Calculated properties

At the DD-r²SCAN level, a vacant titanium site in rutile (titanium dioxide) (total magnetization (μB): 0 for q = -2, 1 for q = -3, metastable minimum for q = -3) (remark: one charge is never the lowest (negative U); depends on the cell's size; the host also self-traps holes; such values missed their lab check) shows an emission width at 0 K (hole capture at charge -3) of 0.57 eV.